Calculated properties

compound, symmetry, system, method, result
Al3Sn, Pm-3n, -, DFT-PBE, lowest zone-center optical phonon frequency (negative if imaginary) -53.01 cm^-1
GeSi, P-3m1, -, DFT-PBE, lowest zone-center optical phonon frequency (negative if imaginary) 74.77 cm^-1
chalcopyrite MgN2Si, -, -, SevenNet-l3i5 (machine-learned potential), lowest zone-center optical phonon frequency (negative if imaginary) 291.2 cm^-1
CSi3, P-4m2, "(001) plane strained biaxially by +3.6%, remaining dimensions unchanged", GFN1-xTB (tight binding), lowest zone-center optical phonon frequency (negative if imaginary) 183.4 cm^-1
cubic Mg2Sn, -, strained +4.5% in shear between [001] and [110], PET-OMAD-S (machine-learned potential), lowest zone-center optical phonon frequency (negative if imaginary) 175.9 cm^-1
PtAgCuIn, Pmmm, -, PET-OMat-S (machine-learned potential), lowest zone-center optical phonon frequency (negative if imaginary) 69.34 cm^-1
AlSb, -, "uniaxially strained by -3% along [111], zero transverse strain", DFT-PBE, lowest zone-center optical phonon frequency (negative if imaginary) 313.3 cm^-1
RuPdNi2Si4, Pm, -, SevenNet-0 (machine-learned potential), lowest zone-center optical phonon frequency (negative if imaginary) 89.93 cm^-1
2H-Au, -, -, RPBE, lowest zone-center optical phonon frequency (negative if imaginary) 32.30 cm^-1
PtS4Zr, P2/m, -, rVV10, lowest zone-center optical phonon frequency (negative if imaginary) -106.8 cm^-1
PbSe2Sn, R-3m, -, DFT-PBEsol, lowest zone-center optical phonon frequency (negative if imaginary) 44.43 cm^-1
AsILuRb, R3m, -, DFT-PBEsol, lowest zone-center optical phonon frequency (negative if imaginary) 57.45 cm^-1; average high-frequency dielectric constant 6.345; polarization-averaged long-wavelength refractive index 2.519
Se2Te3Zn5, Cm, -, SevenNet-0 (machine-learned potential), lowest zone-center optical phonon frequency (negative if imaginary) 46.22 cm^-1
BC2N, P2221, at 2 GPa, DFT-PBE, lowest zone-center optical phonon frequency (negative if imaginary) 689.1 cm^-1; average high-frequency dielectric constant 5.644
BiO6Pb2Ta, R-3, -, MACE-MPA-0 (machine-learned potential), lowest zone-center optical phonon frequency (negative if imaginary) 14.04 cm^-1
GeBi2Sb2Te7, P-3m1, -, DFT (LDA), lowest zone-center optical phonon frequency (negative if imaginary) 18.75 cm^-1
B2 LaMg, -, "(110) biaxial strain, ε = +1%", PET-OMAD-S (machine-learned potential), lowest zone-center optical phonon frequency (negative if imaginary) 183.4 cm^-1
AgCuPd2, Fm-3m, -, EAM (force field), lowest zone-center optical phonon frequency (negative if imaginary) 138.6 cm^-1
LaSc, P4/mmm, "+2% biaxial strain in the (001) plane, other dimensions held", optB88-vdW, lowest zone-center optical phonon frequency (negative if imaginary) 141.6 cm^-1
CoInO3, Pm-3m, -, SevenNet-l3i5 (machine-learned potential), lowest zone-center optical phonon frequency (negative if imaginary) -168.7 cm^-1
PbS2Zn, R-3m, -, SevenNet-l3i5 (machine-learned potential), lowest zone-center optical phonon frequency (negative if imaginary) -88.18 cm^-1
C4Si3Ti, P3m1, -, MACE-MPA-0 (machine-learned potential), lowest zone-center optical phonon frequency (negative if imaginary) 61.16 cm^-1
sulvanite Cu3NbTe4, P-43m, -, DFT-PBEsol, lowest zone-center optical phonon frequency (negative if imaginary) 63.55 cm^-1; average high-frequency dielectric constant 10.67; polarization-averaged long-wavelength refractive index 3.266; Δn (ne − no) 0.000
Au2BrI, Amm2, on the lattice of Au2ClI, PBE+D3(BJ), lowest zone-center optical phonon frequency (negative if imaginary) 48.88 cm^-1